1. bare NiSi (010) substrate (Pnma axes, b < a, c), surface Ni atom (bonded to 4 Si, and to C and Al of the adsorbate; 0.2 Å above the adsorbate-free surface's top heavy atom) beside reacted AlEt3 (split into C4H10Al (on Ni) and C2H5 (on Si)), coverage 0.89 per nm²: r2SCAN ΔSCF on r2SCAN+rVV10 geometries (remark: its lab check passed, but had no case like this; the thin slab distorts; the surface is metastable, as it has a lower form; its calibration, in a metal, may not carry over; other products may be lower) nickel 2p3/2 electron binding energy below the Fermi level after calibration against a single experimental peak 853.21 eV